* LaCuO3 (space group R-3c), Zn substituting for Cu, 1 in 8: DFT (PBEsol) density of states within about 0.4 eV of the Fermi level 0.259 states/eV per atom
* Cu2TeBr6 (space group R-3), two-dimensional crystal, 2-layer-thick film: r²SCAN+rVV10 electron affinity 4.36 eV
* ordered Ga0.4Al0.6Sb (space group I-4m2), neutral Va(Ga) defect, 30-atom supercell: HSE06 hybrid DFT calculated widest gap near the Fermi level 1.069 eV, calculated gap between filled and empty levels 0.000 eV
* Rb2OsF6 (space group Fm-3m): r²SCAN-L (remark: doubtful: it includes the strain energy of another functional's geometry) energy of formation -2.36 eV per atom
* LaLuO2Te (space group I4mm): B3PW91 volume 20.4 Å³ per atom
* RuCoGaSi (space group F-43m), neutral Ga(Si) defect, 32-atom cell, chemical potentials of the pure elements: BLYP (remark: doubtful: it includes the strain energy of another functional's geometry) defect formation energy -0.01 eV
* Pd2AgSn (space group Fm-3m), (110) surface, 6.8 Å film: HSE12 work function 4.50 eV
* ordered Ga0.75Al0.25P (space group I2_12_12_1), neutral Va(P) defect (next to 4 Ga), 32-atom cell, chemical potentials of the pure elements: r²SCAN+D3(BJ) (remark: doubtful: it includes the strain energy of another functional's geometry) defect formation energy 4.00 eV
* SrAu2SiSe4 (space group I222), (100) surface, 6.6 Å film: DFT (PBEsol) electron affinity 3.42 eV
* PdSO4 (space group C2/c), P(O) defect (site 2 of 2), 1/32 substitution: DFT (PBEsol) net spin moment of the cell 1 μB, largest spin moment on one atom 0.324 μB
* YScAs2O8 (space group I-4m2), neutral H interstitial, 36-atom cell, from the pure elements: r2SCAN meta-GGA defect formation energy 1.32 eV
* IrB (space group Cmcm), (100) surface, 10.1 Å film: DFT (PBEsol) density of states within about 0.2 eV of the Fermi level 0.341 states/eV per atom